Calculated properties

- a-InGaZnO4 (low density, 5.53 g/cc), O atom (bonded to 1 In, 1 Ga and 1 Zn; 2.49 Å from the defect) at an O vacancy holding two H (charge 0; as two H on metals; the missing O was bonded to 1 Ga and 2 Zn; nearest metals Zn at 1.7 Å, Ga at 2.2 Å, Zn at 2.6 Å, Zn at 3.3 Å and Ga at 3.7 Å): r²SCAN (remark: not checked against measurements; a learned potential made the glass; includes a lasting rearrangement of the glass; with the core hole its sign may differ) initial-state O 1s binding-energy shift (relative to its element's mean in the defect-free film) 0.21 eV, initial-state O 1s binding-energy shift (relative to the same atom without the defect) 0.33 eV
- amorphous Ga2O3, O atom (bonded to 3 Ga; 2.96 Å from the defect) (the higher in shift of 2 such) at an O vacancy (charge 0; the missing O was bonded to 3 Ga; nearest metals Ga at 1.2 Å, Ga at 1.9 Å, Ga at 2.5 Å, Ga at 3.3 Å and Ga at 3.4 Å): r²SCAN (remark: not checked against measurements; a learned potential made the glass; includes a lasting rearrangement of the glass; with the core hole its sign may differ) initial-state O 1s binding-energy shift (relative to its element's mean in the defect-free film) 0.44 eV, initial-state O 1s binding-energy shift (relative to the same atom without the defect) -0.08 eV
- amorphous In-Ga-Zn-O (In:Ga:Zn = 2:1:2), O atom (bonded to 2 Ga and 1 Zn; 3.78 Å from the defect) at interstitial H (charge -1; as H on metal; nearest metals Zn at 1.6 Å, In at 2.1 Å, Zn at 2.5 Å, Ga at 2.5 Å and Zn at 3.2 Å): r²SCAN (remark: not checked against measurements; a learned potential made the glass; usually not the lowest form at this charge; includes a lasting rearrangement of the glass; without the cell's charged background, about 0.2 eV higher per unit of positive charge; with the core hole its sign may differ) initial-state O 1s binding-energy shift (relative to its element's mean in the defect-free film) 0.18 eV, initial-state O 1s binding-energy shift (relative to the same atom without the defect) -0.25 eV
- amorphous In-Ga-Zn-O (In:Ga:Zn = 4:1:1), O atom (bonded to 3 In; 3.71 Å from the defect) at an O vacancy holding one H (charge -1; as H on metal; the missing O was bonded to 1 In and 2 Ga; nearest metals Zn at 1.7 Å, In at 1.8 Å, In at 2.3 Å, In at 2.4 Å and Ga at 3.5 Å): r²SCAN (remark: not checked against measurements; a learned potential made the glass; metals trap two of the electrons, and in HSE06 such forms are almost never as stable as charge +1; without the cell's charged background, about 0.2 eV higher per unit of positive charge; with the core hole its sign may differ) initial-state O 1s binding-energy shift (relative to its element's mean in the defect-free film) 0.04 eV, initial-state O 1s binding-energy shift (relative to the same atom without the defect) 0.10 eV
- amorphous In-Ga-Zn-O (In:Ga:Zn = 1:1:4), O atom (bonded to 1 In, 1 Ga and 1 Zn; to 1 In, 1 Ga and 2 Zn without the defect; 2.60 Å from the defect) at interstitial H (charge -1; as a hydroxyl; nearest metals Zn at 2.2 Å, Zn at 2.4 Å, Zn at 2.4 Å, Ga at 2.6 Å and In at 2.9 Å): r²SCAN (remark: not checked against measurements; a learned potential made the glass; it may ionize in a larger cell; metals trap two of the electrons, and in HSE06 such forms are almost never as stable as charge +1; without the cell's charged background, about 0.2 eV higher per unit of positive charge; with the core hole its sign may differ) initial-state O 1s binding-energy shift (relative to its element's mean in the defect-free film) -0.62 eV, initial-state O 1s binding-energy shift (relative to the same atom without the defect) -0.56 eV
- amorphous In-Ga-Zn-O (In:Ga:Zn = 1:1:2), O atom (bonded to 1 Ga and 2 Zn; 1.70 Å from the defect) at an O vacancy holding two H (charge +2; as one H on metal and a hydroxyl; the missing O was bonded to 1 In and 3 Zn; nearest metals Zn at 2.0 Å, Zn at 2.0 Å, In at 2.1 Å, Zn at 2.4 Å and Zn at 3.6 Å): r²SCAN (remark: not checked against measurements; a learned potential made the glass; without the cell's charged background, about 0.2 eV higher per unit of positive charge; with the core hole its sign may differ) initial-state O 1s binding-energy shift (relative to its element's mean in the defect-free film) 0.64 eV, initial-state O 1s binding-energy shift (relative to the same atom without the defect) 0.73 eV
- amorphous In-Ga-Zn-O (In:Ga:Zn = 1:2:1), O atom (bonded to 1 In, 1 Ga and 1 Zn; 2.37 Å from the defect) at an O vacancy holding two H (charge 0; as two H on metals; the missing O was bonded to 3 In; nearest metals In at 2.1 Å, In at 2.1 Å, In at 2.1 Å, Ga at 3.2 Å and Zn at 3.7 Å): r²SCAN (remark: not checked against measurements; a learned potential made the glass; with the core hole its sign may differ) initial-state O 1s binding-energy shift (relative to its element's mean in the defect-free film) -0.36 eV, initial-state O 1s binding-energy shift (relative to the same atom without the defect) 0.06 eV
- a-InGaO (In:Ga = 1:1), O atom (bonded to 2 In and 1 Ga; 3.38 Å from the defect) at interstitial H (charge -1; as a hydroxyl; nearest metals Ga at 2.4 Å, In at 2.6 Å, In at 2.7 Å, Ga at 2.8 Å and Ga at 2.9 Å): r²SCAN (remark: not checked against measurements; a learned potential made the glass; the structure isn't a minimum in HSE06; metals trap two of the electrons, and in HSE06 such forms are almost never as stable as charge +1; includes a lasting rearrangement of the glass; without the cell's charged background, about 0.2 eV higher per unit of positive charge; with the core hole its sign may differ) initial-state O 1s binding-energy shift (relative to its element's mean in the defect-free film) -0.22 eV, initial-state O 1s binding-energy shift (relative to the same atom without the defect) 0.26 eV